Computed values

wurtzite GaN in P63mc, Ca on Ga's site next to Mn on Ga's site, charge -1, spin 2, about Cs symmetry, nucleus: Mn with 4 N at 1.87 to 2.04 Å, part of the defect and with the most spin | r2SCAN on HSE06 geometries (remark: not checked against measurements) | ⁵⁵Mn quadrupole coupling constant CQ: 39.2 MHz